Computed values

Cu4SnSiTe6 (space group Cm)
functional: N12
remark: doubtful: it includes the strain energy of another functional's geometry
energy of mixing ΔE_mix (reference states: Cu2SnTe3 and Cu2SiTe3, both in space group Imm2): 2.841 meV per atom